Task: estimate the PBEsol result for orthorhombic ordered Ti3Te0.5S0.5 (space group Amm2) (Amm2 order with 67% unlike pairs).
Answer: formation energy -0.62 eV/atom

Task: estimate the HSE06 result for tetragonal ordered PbCd0.5Hg0.5Se2 (space group I-42m).
Answer: formation energy -0.42 eV/atom

Q: What does HSE06 give for MgGaInSe2STe (space group P1)?
A: The formation energy is -0.83 eV/atom.

Task: estimate the PET-OMat-S (machine-learned potential) result for monoclinic ZnAl2Mg2S6 (space group C2/m).
Answer: formation energy -1.07 eV/atom